In4Se in I4/m by r2SCAN+rVV10 → nearest-neighbour In–Se distance 3.07 angstrom
Sc3RhPtGa3Ge in P-6 by DFT-r2SCAN → nearest-neighbour Rh–Ga distance 2.56 angstrom, nearest-neighbour Pt–Ga distance 2.58 angstrom, nearest-neighbour Ga–Ge distance 2.68 angstrom, nearest-neighbour Sc–Pt distance 2.80 angstrom
InGa5 in Cmmm by DFT-r2SCAN → Ga–Ga nearest-neighbor distance 2.77 angstrom, nearest-neighbour In–Ga distance 3.00 angstrom
HfBeB in P-6m2 by DFT-r2SCAN → nearest-neighbour Be–B distance 1.95 angstrom, nearest-neighbour Hf–Be distance 2.59 angstrom
TlBa2LaO5 in Cmc2_1 by DFT-r2SCAN → nearest-neighbour Tl–O distance 2.14 angstrom, nearest-neighbour La–O distance 2.35 angstrom, nearest-neighbour Ba–O distance 2.67 angstrom
Ho2HfS5 in Pnma by DFT-r2SCAN → nearest-neighbour Hf–S distance 2.50 angstrom, nearest-neighbour Ho–S distance 2.79 angstrom
Na2TlCdF8 in Pmmm by DFT-r2SCAN → nearest-neighbour Tl–F distance 2.25 angstrom, nearest-neighbour Cd–F distance 2.27 angstrom, nearest-neighbour Na–F distance 2.37 angstrom
TaCoRuAl in F-43m by DFT-r2SCAN → nearest-neighbour Co–Al distance 2.62 angstrom, nearest-neighbour Ta–Co distance 2.62 angstrom, nearest-neighbour Ta–Ru distance 2.62 angstrom
Ba2Ag3ZnIn4 in P-4m2 by DFT-r2SCAN → nearest-neighbour Ag–In distance 2.78 angstrom, nearest-neighbour Zn–In distance 2.78 angstrom, nearest-neighbour Ba–Ag distance 3.68 angstrom
ScZr2AlC in P4/mmm by DFT-r2SCAN → nearest-neighbour Sc–C distance 2.23 angstrom, nearest-neighbour Zr–C distance 2.26 angstrom, nearest-neighbour Zr–Al distance 3.18 angstrom
BaCa2PbCl8 in P2/m by r2SCAN+rVV10 → nearest-neighbour Ca–Cl distance 2.71 angstrom, nearest-neighbour Pb–Cl distance 2.86 angstrom, nearest-neighbour Ba–Cl distance 3.02 angstrom
Zr2Cu2Sn in Cmmm by DFT-r2SCAN → Cu–Cu nearest-neighbor distance 2.48 angstrom, nearest-neighbour Cu–Sn distance 2.65 angstrom, nearest-neighbour Zr–Cu distance 2.76 angstrom
C14H11NO3S in P-1 by r2SCAN+rVV10 → nearest-neighbour H–O distance 0.98 angstrom, nearest-neighbour H–N distance 1.02 angstrom, nearest-neighbour C–H distance 1.08 angstrom, nearest-neighbour C–O distance 1.23 angstrom, C–C nearest-neighbor distance 1.37 angstrom, nearest-neighbour C–S distance 1.70 angstrom
ZnSc5Se4 in I4/m by DFT-r2SCAN → nearest-neighbour Zn–Sc distance 2.65 angstrom, nearest-neighbour Sc–Se distance 2.72 angstrom
Sr4BiSe2 in Cmcm by r2SCAN+rVV10 → nearest-neighbour Sr–Se distance 3.03 angstrom, nearest-neighbour Sr–Bi distance 3.36 angstrom
Ti2PdBi in P-3m1 by r2SCAN+rVV10 → nearest-neighbour Ti–Pd distance 2.59 angstrom, nearest-neighbour Pd–Bi distance 2.87 angstrom